r2SCAN with HSE06 band edges gives an Ar interstitial in FeSi-type RuSi (remark: an unsure finite-size correction; a lower state may be missing; the carriers may be the host's own; a charge may not be stable; this method missed its lab check on levels) a ZPL position for hole capture by a center of charge +1 of 0.42 eV. r2SCAN with HSE06 band edges predicts that Hf-site Rh in t-HfO₂ has a ZPL of the conduction-band-to-defect transition (initial charge state 0) of 3.76 eV, a relaxation energy for electron capture in charge state 0 of 0.94 eV, a mean energy of the phonons coupled to electron capture by a center of charge 0 of 72 meV, a classical electron capture barrier for charge state 0 of 2.13 eV and a PL band width W(300 K) for electron capture by the 0 state of 0.65 eV. DD-RSH-CAM predicts that Al-site Ba in monoclinic ordered Ga₀.₁₂₅Al₀.₈₇₅N in Cm, monoclinic (chemically ordered alloy, 2a site, 4 N neighbors, mean bond length 1.90 Å) (remark: a lower state may be missing; this method missed its lab check on levels) has a ZPL of the conduction-band-to-defect transition (initial charge state 0) of 3.76 eV, a relaxation energy for electron capture in charge state 0 of 0.82 eV, a mean energy of the phonons coupled to electron capture by a center of charge 0 of 68 meV, a lower bound to the Huang-Rhys S factor for electron capture at a centre in charge state 0 of 12.1, a classical electron capture barrier for charge state 0 of 2.63 eV and a vertical emission energy for radiative electron capture by the 0 state of 2.94 eV. DD-RSH-CAM gives Ga-site Nb in 3C-GaP a ZPL of the conduction-band-to-defect transition (initial charge state +1) of 1.74 eV, a relaxation energy for electron capture in charge state +1 of 0.15 eV, a mean energy of the phonons coupled to electron capture by a center of charge +1 of 34 meV, a lower bound to the Huang-Rhys S factor for electron capture at a centre in charge state +1 of 4.5, a classical electron capture barrier for charge state +1 of 4.17 eV and a vertical emission energy for radiative electron capture by the +1 state of 1.59 eV.